We ran PBEsol on HSE06 geometries on the model's 3 Al atoms bonded to three N and one O in the Al0.25Ga0.75N in a stack of SiO<sub>2</sub>/Al<sub>0.25</sub>Ga<sub>0.75</sub>N (polar faces) (remark: atoms' shifts narrowly missed their lab check; one small model of the interface; the frozen core made Al's shifts 12% off in test molecules) and found that its mean initial-state Al 2p binding-energy shift (relative to the mean line inside the Al0.25Ga0.75N) is -0.01 eV, its lowest initial-state Al 2p binding-energy shift (relative to the mean line inside the Al0.25Ga0.75N) is -0.57 eV and its highest initial-state Al 2p binding-energy shift (relative to the mean line inside the Al0.25Ga0.75N) is 0.80 eV.

When SiH adsorbed on Si-terminated NbSi2(10-12) is calculated with optB88-vdW//rev-vdW-DF2 (remark: the same calculation in rev-vdW-DF2 missed its lab check), the formation energy (against SiH4(g) and H2(g)) is -0.62 eV.

We ran r2SCAN with HSE06 band edges on a W<sub>i</sub> center in β-Ga<sub>2</sub>O<sub>3</sub> (space group C2/m) (remark: a lower state may be missing; a further charge may be stable) and found that its highest stable charge is 6 e and its lowest stable charge is 1 e.

When the metal with the most spin at an O vacancy (charge +1) in amorphous In-Ga-Zn-O (In:Ga:Zn = 1:3:6) is calculated with HSE06 on r2SCAN geometries (remark: not checked against measurements; a learned potential made the glass; this method's Ga and In couplings were 30 to 70% too small in two measured radicals; the isotropic part lacks core polarization; such forms are almost never the stable ones; some sites may ionize in a larger cell), the isotropic ⁶⁹Ga hyperfine coupling (mean over 24 sites where that is Ga) is 1734 MHz, the isotropic ⁶⁹Ga hyperfine coupling (lowest of 24 sites where that is Ga) is 579 MHz, the isotropic ⁶⁹Ga hyperfine coupling (highest of 24 sites where that is Ga) is 3423 MHz and the scatter (1σ) of the isotropic ⁶⁹Ga hyperfine coupling (over 24 sites where that is Ga) is 815 MHz.

When one Ag atom on free-standing monolayer h-BN with a four-atom hole (one B and its three neighbours) (where it lands, in a periodic sheet of 68 atoms) is calculated with r2SCAN+rVV10, the highest filled level relative to the vacuum (on the atom's side) is -3.61 eV and the lowest empty level relative to the vacuum (on the atom's side) is -2.66 eV.

When a C atom (bonded to 3 H and N; one of 8 alike) of intact adsorbed Mo(NMe2)4 on bare Ru(0001) surface (coverage 0.99 per nm²) is calculated with r2SCAN on r2SCAN+rVV10 geometries, the Bader charge of C (ground state) is 0.29 e, the Bader charge of C (with the core hole, counting its charge) is -0.81 e, the adsorbate's gain of Bader electrons with the core hole (which overstates the charge transfer) is 0.67 and the range of the initial-state C 1s shifts over the like atoms (highest less lowest) is 0.74 eV.

When Mo(acac)3 adsorbed on Mo(110) (acac: acetylacetonate) is calculated with detailed balance with unit sticking on RPBE//rev-vdW-DF2 (remark: the same calculation in rev-vdW-DF2 missed its lab check on binding energies), the log10 of the desorption rate constant in s⁻¹ (200 °C) is 1.3, the log10 of the desorption rate constant in s⁻¹ (300 °C) is 5.4 and the log10 of the desorption rate constant in s⁻¹ (400 °C) is 8.1.

When an As<sub>i</sub> center in Si (charge 0, spin 1/2, about Cs symmetry, nucleus: Si with 4 Si at 2.36 to 2.39 Å, 3.04 Å from the atom with the most spin, mean of 2 alike) is calculated with PBEsol on HSE06 geometries, the net spin on the atom (in its Voronoi cell) is 0.021 electrons.

When As incorporated in place of trivalent Si (bonded to three O) near the interface between SiO<sub>2</sub> and basal-plane 4H-SiC (4.6 Å into the amorphous SiO2 from interface 1, the Si face, (0001), of 4H-SiC against SiO2) is calculated with HISS (remark: one site in one model; not checked against measurements), the passivation reaction energy (negative if exothermic) exchanging atoms with grey As and Si (Fermi level at mid-gap of 4H-SiC) is 2.20 eV.

We ran ωB97M-V//ωB97X-D3(BJ) on the gas-phase dissociation Ta(OEt)5⁻ → Ta(OEt)4⁻ + OEt (remark: not checked against measurements; a structure keeps a stray imaginary mode; the ion is at best metastable) and found that its dissociation energy at 0 K is 3.59 eV.

We ran RPBE + harmonic transition-state theory on rescaled r2SCAN geometries and vibrations on Cl migration by the interstitial mechanism in AuAl2 (space group Fm-3m) (under 1 bar each of HCl and H2, as if the solution stayed dilute and no compound formed) (remark: not checked against measurements; the barrier differs much at the rougher settings that chose the path; reaching this path from the most stable site may cost more) and found that its log10 of the permeability in atoms/(m s) (100 °C) is -30.9, its log10 of the permeability in atoms/(m s) (400 °C) is -9.3 and its log10 of the permeability in atoms/(m s) (800 °C) is 0.8.

When V_O defect in amorphous In-Ga oxide, In/Ga = 2/1 (mean over sites, Fermi level at the conduction band minimum, against ½O2) is calculated with HSE06 (relaxed in HSE06) (remark: a learned potential made the glass; not checked against measurements; some of its traps are shallow in r2SCAN, and may ionise in a larger cell), the formation energy (charge 0) is 3.51 eV.

We ran harmonic transition-state theory on optB88-vdW//rev-vdW-DF2 on the reaction AlH2Br* → AlH2* + Br* on Al-terminated γ-TiAl(110) (remark: the same calculation in rev-vdW-DF2 missed its lab check on barriers; a bond is so stretched that an adsorbate may be little more than its pieces) and found that its log10 of the forward rate constant in s⁻¹ (200 °C) is 8.1, its log10 of the forward rate constant in s⁻¹ (300 °C) is 9.0 and its log10 of the forward rate constant in s⁻¹ (400 °C) is 9.5.

We ran DD-RSH-CAM on a Fe<sub>i</sub> center in GaP (remark: a lower state may be missing; a less sure level; this method missed its lab check on levels) and found that its emission width at 300 K (electron capture at charge +2) is 0.22 eV.

When F_i defect in amorphous In-Ga-Zn oxide, cation ratio In:Ga:Zn = 2:1:3 (charge -1, as a fluoride ion, with F bonded to Zn at 1.99 Å, Zn at 2.00 Å, Zn at 2.34 Å, Zn at 2.36 Å) is calculated with r2SCAN meta-GGA (remark: a learned potential made the glass), the highest harmonic wavenumber of the defect's atoms, with the host held is 397 cm-1 and the Bader charge of that F is -0.80 e.

When H2O adsorbed on a full inhibitor layer of 3-hexyne (bound by hexyne + H* → C6H11*; 3.0 per nm²) on m-ZrO<sub>2</sub>(-111) hydroxylated with 4.5 bridging OH nm⁻² (1.33 nm² cell) is calculated with r2SCAN+rVV10, the change in the cell's dipole moment on adsorption (positive if its positive end points outward) is -0.03 e Å, the zero-point correction to the adsorption energy is 0.12 eV and the harmonic entropy of adsorption (250 °C, 1 bar) is -160 J/(mol K).

We ran DFT (PBEsol) on the In<sub>Ge</sub>-H<sub>i</sub> complex in Ge (at the measured lattice, charge 0, Cs symmetry) (remark: the cell may be too small) and found that its bond length H-Ge (at the defect, 64-site cell, one k-point) is 1.601 Å.

We ran r2SCAN+rVV10 on the band of the symmetric N-H stretch of weakly hydrogen-bonded NH2 bonded to Al (6 modes per cell) at the reacting site before the step N-H* + MoO2Cl2 → N-MoO2Cl* + HCl on (10-10) surface of AlN with one NH<sub>2</sub> group bonded to each outermost aluminum and one hydrogen atom to each outermost nitrogen (0.9 nm² cell) (remark: rough for a hydrogen-bonded group) and found that its anharmonic wavenumber (Morse estimate) is 3279 cm-1.

We ran RPBE//r2SCAN+rVV10 on the reaction 1/2 O2(g) → O(surface) on O-adsorbed Al(111) (θ = 21.8 O/nm², initially adsorbate-free surface) (0.83 nm² cell) (remark: r2SCAN+rVV10 missed its lab check; a rebuilt layer, which a real surface needn't reach) and found that its mean reaction energy (from zero up to this coverage) is -4.29 eV and its mean reaction energy (from 14.5 per nm² up to this coverage) is -4.35 eV.

We ran ωB97M-V/SMD//B3LYP-D4 on the aqueous cleavage of the Si-Si bond of Si(SiH3)(PH2)(OH)-SiH3 (a cluster model of silicon with phosphorus) by water (3 further explicit waters, in pure water, associative path) (remark: this method missed its lab check) and found that its Gibbs energy barrier at 25 °C (largest rise from the reactants or any minimum reached first) is 108.9 kJ/mol and its log10 of the Eyring rate per bond in s⁻¹ (25 °C, in pure water) is -6.3.

When a Zn atom (with a share of the trapped electrons; neighbours O at 1.96, 2.06 and 2.12 Å; nearest metal Ga at 2.55 Å; 1.65 Å from the defect) at an O vacancy (charge 0; the missing O was bonded to 2 In, 1 Ga and 1 Zn; nearest metals Ga at 1.4 Å, Zn at 1.6 Å, In at 2.5 Å, In at 2.9 Å and Ga at 3.1 Å) in amorphous InGaZnO4 of low density (5.53 g/cm³) is calculated with HSE06 on r2SCAN geometries (remark: such values missed their lab check; a learned potential made the glass), the quadrupole coupling C_Q of ⁶⁷Zn is 19.2 MHz and the field-gradient asymmetry η is 0.74.

When an N atom (bonded to 2 C, and to Cu of the surface) of intact adsorbed pyridine on bare Cu(100) surface (coverage 0.99 per nm²) is calculated with r2SCAN ΔSCF on r2SCAN+rVV10 geometries (remark: not checked against measurements), the core-level N 1s binding-energy shift (relative to N bonded to 2 C in gaseous pyridine, after adding the adsorbate-free surface's work function) is -1.97 eV, the initial-state part of the N 1s shift (relative to N bonded to 2 C in gaseous pyridine, after adding the adsorbate-free surface's work function) is 1.68 eV and the final-state (screening) part of the N 1s shift (relative to N bonded to 2 C in gaseous pyridine, after adding the adsorbate-free surface's work function) is -3.65 eV.

We ran HSE06 hybrid DFT on O vacancy with 2 added F atoms near the amorphous Al<sub>2</sub>O<sub>3</sub>/amorphous In<sub>3</sub>GaZn<sub>2</sub>O<sub>8</sub> interface (0.6 Å into the amorphous In3GaZn2O8 from interface 2) (remark: one site in one model) and found that its net spin moment (charge state 0) is 0.00 μB.

When a Ga atom (neighbours O at 1.85, 1.85 and 1.86 Å; nearest metal Zn at 3.06 Å; 1.83 Å from the defect) with the most spin in its sphere at an O vacancy (charge +1; the missing O was bonded to 1 In, 2 Ga and 1 Zn; nearest metals Ga at 1.8 Å, In at 2.4 Å, Ga at 2.4 Å, Zn at 2.4 Å and Ga at 3.5 Å) in amorphous In-Ga-Zn-O (In:Ga:Zn = 1:2:1) is calculated with r2SCAN meta-GGA (remark: not checked against measurements; a learned potential made the glass; this method's Ga and In couplings were 30 to 70% too small in two measured radicals; the isotropic part lacks core polarization; this form is never the stable one in HSE06), the isotropic ⁶⁹Ga hyperfine coupling is 2073 MHz, the principal ⁶⁹Ga hyperfine value (smallest in size) is 2001 MHz, the principal ⁶⁹Ga hyperfine value (middle in size) is 2002 MHz and the principal ⁶⁹Ga hyperfine value (largest in size) is 2214 MHz.